* Al2O3 (Pnnm), (010) facet, 19.4 Å thick film: HSE06@PBE calculated smallest direct gap 4.960 eV; vs observed: bulk Al2O3 (α, R-3c): band gap = 8.8 eV (300 K)
* Sr2HfRuO6 (I4/m): TPSS (remark: doubtful: it includes the strain energy of another functional's geometry) energy of formation -2.64 eV/atom
* In2Ga5As7 (P1), neutral indium-on-arsenic antisite (In_As) (site 2 of 7), supercell size: 28 atoms, reference: pure elements: revPBE (remark: doubtful: it includes the strain energy of another functional's geometry) defect formation energy 2.21 eV
* ordered W0.5Mo0.5Se2 (P-6m2), neutral interstitial oxygen (O_i), supercell size: 24 atoms, reference: pure elements: DFT-PBEsol (remark: doubtful: it includes the strain energy of another functional's geometry) defect formation energy 0.81 eV
* TiIrO4 (P21/c), (010) surface, 6.9 Å film: PW91 (remark: doubtful: it includes the strain energy of another functional's geometry) surface energy 1.47 J/m2
* B20 MnSi: DFT-PBEsol lattice constant a 4.472 Å; vs observed: a = 4.557 Å (cubic)
* Cd2ZnS3 (C2), (100) surface, 18.0 Å film: PBE0@PBE ionization energy 7.10 eV
* Mg7SiN6 (Ibam): BLYP (remark: doubtful: it includes the strain energy of another functional's geometry) energy of formation -1.07 eV/atom
* MgCdSn2O6 (R3): MACE-MPA-0 (machine-learned potential) bulk modulus 134 GPa
* Co2AlBi (P21): DFT-PBE shortest distance between two atoms 2.405 Å
* ordered In0.5Ga0.5Se (R3m), 2D sheet, 1-layer: PBE+D3(BJ) cleavage energy 0.31 J/m2
* HfZrCrN3 (I4mm), (110) facet, 9.0 Å thick film: DFT-PBE density of states within about 0.2 eV of the Fermi level 0.238 states/eV per atom, spin polarisation near the Fermi level -13.36 %, largest spin moment on one atom 2.830 μB